With PBEsol, we obtain for CdTi$_{6}$N$_{4}$ (space group Cmcm) an E$_{form}$ of -1.4 eV atom⁻¹.
With r2SCAN, we obtain for beta-Mn-type Mo$_{3}$Al$_{2}$C an E$_{form}$ of -0.2 eV atom⁻¹.
Calculations on ordered Sn$_{0.25}$Ge$_{0.75}$O$_{2}$ (space group Immm) with HSE06 yield an E$_{form}$ of -1.6 eV atom⁻¹.
With r2SCANh, we obtain for Zn$_{15}$SnTa$_{8}$N$_{24}$ (space group P1) an E$_{form}$ of -0.6 eV atom⁻¹.
With r2SCAN+rVV10, we obtain for SrZnSe$_{2}$ (space group P$\bar{4}$m2) an E$_{form}$ of -1.3 eV atom⁻¹.
With r2SCAN+rVV10, we obtain for Ge$_{4}$SiS$_{6}$ (space group Cc) an E$_{form}$ of -0.3 eV atom⁻¹.
Calculations on Ta$_{2}$CrB$_{2}$ (space group P4/mbm) with r2SCAN yield an E$_{form}$ of -0.7 eV atom⁻¹.
Calculations on BaGeTeO$_{6}$ (space group P312) with HSE06 yield an E$_{form}$ of -1.8 eV atom⁻¹.
Calculations on CoAlSi (space group P2$_{1}$/m) with r2SCAN yield an E$_{form}$ of -0.4 eV atom⁻¹.
Calculations on Y$_{6}$Bi$_{17}$NbO$_{36}$ (space group P1) with r2SCAN yield an E$_{form}$ of -1.9 eV atom⁻¹.
Calculations on orthorhombic bismuth metasilicate (space group Cmc2$_{1}$) with r2SCAN+rVV10 yield an E$_{form}$ of -2.0 eV atom⁻¹.
With r2SCANh, we obtain for Ag16BiGa7B8S32 (space group P1) (no spin) an E$_{form}$ of -0.5 eV atom⁻¹.
Calculations on Co$_{2}$Ga (space group Pnma) with r2SCAN yield an E$_{form}$ of -0.1 eV atom⁻¹.
With r2SCAN, we obtain for Sr5Ta4O15 (space group P-3c1) an E$_{form}$ of -3.3 eV atom⁻¹.
Calculations on ErNiGeSi$_{2}$ (space group Cmmm) with r2SCAN yield an E$_{form}$ of -0.7 eV atom⁻¹.
Calculations on Ge$_{2}$Sb$_{2}$Se$_{5}$ (space group P$\bar{3}$m1) with r2SCAN+rVV10 yield an E$_{form}$ of -0.2 eV atom⁻¹.
Calculations on PrMg$_{2}$Au$_{4}$ (space group I4/mmm) with r2SCAN yield an E$_{form}$ of -0.7 eV atom⁻¹.
With r2SCAN, we obtain for Si$_{2}$BP (space group I2$_{1}$2$_{1}$2$_{1}$) an E$_{form}$ of -0.1 eV atom⁻¹.
Calculations on layered perovskite Sr2RuO4 (space group I4/mmm) with r2SCAN yield an E$_{form}$ of -2.4 eV atom⁻¹.
With r2SCAN, we obtain for MoPd (space group Pmma) an E$_{form}$ of 0.0 eV atom⁻¹.
Calculations on Sr$_{4}$Cr$_{3}$O$_{9}$ (space group P3) with r2SCAN yield an E$_{form}$ of -2.8 eV atom⁻¹.
Calculations on BaPbTi$_{2}$O$_{6}$ (space group Pmm2) with HSE06 yield an E$_{form}$ of -2.8 eV atom⁻¹.
With r2SCAN, we obtain for CuZn3InS5 (space group P1) an E$_{form}$ of -0.8 eV atom⁻¹.
Calculations on Y$_{12}$Sn$_{5}$S$_{28}$ (space group P1) with r2SCAN+rVV10 yield an E$_{form}$ of -1.8 eV atom⁻¹.
Calculations on CrVO4-type InPO4 (space group Cmcm) with HSE06 yield an E$_{form}$ of -2.1 eV atom⁻¹.
Calculations on Tb$_{2}$FeCo$_{2}$ (space group Immm) with r2SCAN yield an E$_{form}$ of -0.1 eV atom⁻¹.
With r2SCAN, we obtain for Zr2NiGa3 (space group Cm) an E$_{form}$ of -0.7 eV atom⁻¹.
With r2SCAN+U+rVV10, we obtain for Zn2V4O9 (space group P1) an E$_{form}$ of -2.3 eV atom⁻¹.
Calculations on ThGeO4 (space group I41/amd) with r2SCAN yield an E$_{form}$ of -3.0 eV atom⁻¹.
Calculations on CaCu$_{2}$Si (space group P6$_{3}$/mmc) with r2SCAN yield an E$_{form}$ of -0.3 eV atom⁻¹.
Calculations on Sc$_{16}$InGe$_{7}$Se$_{32}$ (space group P$\bar{4}$3m) with HSEsol yield an E$_{form}$ of -1.4 eV atom⁻¹.
With r2SCAN, we obtain for HfVP (space group Pnma) an E$_{form}$ of -1.2 eV atom⁻¹.